Calculated properties

compound & case & theory & remark & quadrupole coupling C_Q of ⁶⁷Zn [MHz] \\
\hline
a-InGaZnO$_{4}$ model prepared by cooling at 270 K/ps & Zn atom (bonded to 4 O; 3.52 Å from the defect) at interstitial H (charge -1; as H on metal; nearest metals Zn at 1.6 Å, In at 1.9 Å, Zn at 2.9 Å, In at 3.1 Å and Ga at 3.2 Å) & LAK on r²SCAN geometries & such values missed their lab check; a learned potential made the glass; usually not the lowest form at this charge & 12.4 \\